Simulation summary

- orthorhombic Mn6FeCo5 [Immm]: r2SCAN maximum atomic magnetic moment μ_max 3.18 μB, net magnetization 1.89 T, unsigned degree of spin polarisation at EF 88 %
- triclinic Dy2CuGe4O12 [P-1]: r2SCAN+rVV10 (remark: 4f moments left out; the magnetic order is undecided) maximum atomic magnetic moment μ_max 0.71 μB, net magnetization 0.05 T, energy of the lowest non-ferromagnetic order relative to the ferromagnetic state 0.0 meV per magnetic atom
- schafarzikite-type NiSb2O4: r2SCAN+U maximum atomic magnetic moment μ_max 1.70 μB, net magnetization 0.00 T, energy of the lowest non-ferromagnetic order relative to the ferromagnetic state -6 meV per magnetic atom
- monoclinic MnFeB [C2/m]: r2SCAN maximum atomic magnetic moment μ_max 2.55 μB, net magnetization 0.00 T, unsigned degree of spin polarisation at EF 0.00 %, energy of the lowest non-ferromagnetic order relative to the ferromagnetic state -5 meV per magnetic atom